Calculations on the (010) face of Ag$_{2}$CuAl$_{2}$ [Imm2, No. 44] (7.5 Å film) with SCAN+rVV10 yield a density of states within about 0.2 eV of the Fermi level of 0.411 states/eV per atom.